Within PBE0@PBE, Mg4SiGe in R-3m (+0.8% biaxial strain in the (0001) plane) is found to have a calculated energy band gap of 1.14 eV.